A (110) slab of Cr1 Mo1 V2 (space group P4/mmm, no. 123) (4.2 Å film) was studied in DFT-HSE06, where its density of states within about 0.2 eV of the Fermi level equals 0.902 states/eV per atom.
Within DFT-PBEsol, a (10-10) slab of Ca3 Ge2 In3 Ni1 (space group P-62m, no. 189) (18.9 Å film) is found to have a density of states within about 0.2 eV of the Fermi level of 0.465 states/eV per atom.
Within LDA (VWN), Pt1 Te2 (space group P6_3mc, no. 186) is found to have a density of states within about 0.2 eV of the Fermi level of 0.350 states/eV per atom.
Within DFT-r2SCAN, a (100) slab of Al6 Cu1 Ru2 (space group C2/m, no. 12) (16.7 Å film) is found to have a density of states within about 0.2 eV of the Fermi level of 0.308 states/eV per atom.
Within DFT-r2SCAN, the (10-10) surface of CaNi2 (space group P63/mmc) (8.6 Å film) is found to have a density of states within about 0.2 eV of the Fermi level of 1.208 states/eV per atom.
Within DFT-HSE06, a (100) slab of La5 Sn1 Te4 (space group I4/m, no. 87) (10.2 Å film) (remark: doubtful) is found to have a density of states within about 0.2 eV of the Fermi level of 0.395 states/eV per atom.
Within rev-vdW-DF2, a sheet of Hf3Zr2S6Te4 (space group Cm) (2 layers) is found to have a density of states within about 0.2 eV of the Fermi level of 0.152 states/eV per atom.
The (110) surface of ScPdCuSn (space group F-43m) (4.5 Å film) was studied in BLYP, where its density of states within about 0.2 eV of the Fermi level equals 0.662 states/eV per atom.
Within N12, Ag1 Pd4 (space group Immm, no. 71) is found to have a density of states within about 0.2 eV of the Fermi level of 1.731 states/eV per atom.
A (10-10) slab of Ir1 Mg4 Rh3 (space group R-3m, no. 166) (3.8 Å film) was studied in DFT-r2SCAN, where its density of states within about 0.2 eV of the Fermi level equals 0.844 states/eV per atom.
Within HSE12s, a (110) slab of Pt1 Ta1 (space group P4/nmm, no. 129) (7.1 Å film) (remark: doubtful) is found to have a density of states within about 0.2 eV of the Fermi level of 0.579 states/eV per atom.
A (010) slab of Al1 In2 (space group Fddd, no. 70) (7.2 Å film) was studied in DFT-r2SCAN, where its density of states within about 0.2 eV of the Fermi level equals 0.478 states/eV per atom.
A (100) slab of Ba1 Co1 Si2 (about 10 Å thick (on the ordered crystal's own axes), with Ca for the outermost Ba) was studied in DFT-PBEsol, where its density of states within about 0.2 eV of the Fermi level equals 0.772 states/eV per atom.
A (001) slab of Sc3 Se1 (space group Cmcm, no. 63) (12.7 Å film) was studied in r2SCAN+D3(BJ)-ATM+SOC, where its density of states within about 0.2 eV of the Fermi level equals 1.119 states/eV per atom.
A (11-20) slab of La3 P2 S1 (space group P-3m1, no. 164) (10.5 Å film) was studied in DFT-r2SCAN, where its density of states within about 0.2 eV of the Fermi level equals 0.235 states/eV per atom.
Within DFT (LDA), SrZn3 (space group Pmmn) is found to have a density of states within about 0.2 eV of the Fermi level of 0.443 states/eV per atom.